Simulation summary

r2SCAN on r2SCAN+rVV10 geometries gives a Si atom (bonded to O and 3 C) of intact adsorbed SiMe3(OMe) on bare CoSi2(111), ending in a Si-Co-Si trilayer (coverage 0.91 per nm²) (remark: the hole is probably overscreened in this small cell) a Si Bader charge (core-hole state, incl. hole charge) of 2.10 e and a Bader electrons gained by the adsorbate upon core-hole creation (overestimates the charge transfer) of 0.39.
r2SCAN on r2SCAN+rVV10 geometries gives a Si atom (bonded to 3 C and Cl) of intact adsorbed SiMe3Cl on clean W(110) (coverage 0.88 per nm²) (remark: at best metastable, as a reacted form is lower) a Bader atomic charge q(Si) in the electronic ground state of 2.78 e.
r2SCAN on r2SCAN+rVV10 geometries gives a surface Si atom (bonded to 4 Ni and Si, and to Si of the adsorbate; 0.2 Å above the adsorbate-free surface's top heavy atom) beside reacted SiMe3Cl (split into C3H9Si (on Si) and Cl (on Si)) on clean NiSi(010) surface (indexed in Pnma with b as the shortest axis) (coverage 0.89 per nm²) (remark: the thin slab distorts; the surface is metastable, as it has a lower form; other products may be lower) a Bader atomic charge q(Si) in the electronic ground state of 0.05 e and a Si Bader charge (core-hole state, incl. hole charge) of -0.84 e.
r2SCAN on r2SCAN+rVV10 geometries predicts that a Si atom (in C3H8ClOSi; bonded to O, C and Cl, and to O of the surface) of the adsorbed product of the step O-Si(nPr)Cl2* + H2O → O-Si(nPr)Cl(OH)* + HCl (earlier: Si(nPr)Cl3 binds at O-H and loses Cl as HCl) on amorphous SiO<sub>2</sub> surface with OH at an areal density of 4.1 nm⁻² (coverage 0.69 per nm²) (remark: one small patch, and a learned potential made the glass; the surface is metastable, as it has a lower form; the product may have lower forms) has a Bader atomic charge q(Si) in the electronic ground state of 3.02 e, a Si Bader charge (core-hole state, incl. hole charge) of 2.67 e and a Bader electrons gained by the adsorbate upon core-hole creation (overestimates the charge transfer) of 0.22.
r²SCAN gives interstitial O in beta-Si3N4 in P63/m (charge 0, atom: Si with 4 N at 1.74 to 1.87 Å and 1 O at 1.80 Å, 1.8 Å from the defect) a ground-state q<sub>Bader</sub>(Si) of 3.11 e and a shift in the QTAIM atomic charge of Si from its value in the defect-free crystal of 0.03 e.
r²SCAN gives silicon on a tantalum site at a coherent twin boundary (CTB) on (112) in tantalum in Im-3m (after sliding sideways from the ideal structure) a net atomic charge of Si from Bader analysis, site nearest the fault plane of -1.11 e, a shortest interatomic distance from Si at the site adjacent to the fault plane (closest site) of 2.78 Å, a net atomic charge of Si from Bader analysis, far from the fault of -1.13 e, a nearest-neighbor distance of Si far from the fault of 2.837 Å and a defect relaxation volume away from the fault, in the bulk-like region of -5.0 Å^3.
r²SCAN predicts that Si on Ga's site next to a vacancy of Ga in wurtzite GaN in P63mc (charge -2, atom: Si with 4 N at 1.69 to 1.81 Å, part of the defect) has a ground-state q<sub>Bader</sub>(Si) of 3.04 e.
r²SCAN gives P on C's site next to interstitial O in 4H-SiC in P63mc (4H polytype, charge -1, on the C site with 4 Si at 1.89 Å, atom: Si with 1 O at 1.65 Å, 3 C at 1.91 to 1.92 Å and 1 P at 2.19 Å, 1.6 Å from the defect) a ground-state q<sub>Bader</sub>(Si) of 2.80 e and a shift in the QTAIM atomic charge of Si from its value in the defect-free crystal of 0.07 e.